Simulation summary

rev-vdW-DF2 on r2SCAN+rVV10 geometries gives one CO molecule in As₂Se₃ with an amorphous structure (remark: not checked against measurements; a learned potential made the glass) an energy of solution at the energetically preferred site (w.r.t. the free gas, negative means bound, median of 5 model cells) of -0.13 eV.